Computed values

Task: estimate the r²SCAN result for KNa3Al4Ge4O16 (P21).
Answer: Ge 4p electron count per atom (filled states) 1.0, mean energy of the filled germanium 4p states measured from the valence band edge -3.62 eV, O 2p electron count per atom (filled states) 5.2 and mean energy of the filled oxygen 2p states measured from the valence band edge -1.80 eV

Q: What does r²SCAN+U give for trigonal PbInNpCl6 (P-31c)?
A: The Pb 6s electron count per atom (filled states) is 2.0, the mean energy of the filled lead 6s states measured from the valence band edge is -7.27 eV, the Pb 6p electron count per atom (filled states) is 1.2, the In 5s electron count per atom (filled states) is 2.0, the mean energy of the filled indium 5s states measured from the valence band edge is -2.58 eV and the In 5p electron count per atom (filled states) is 0.6.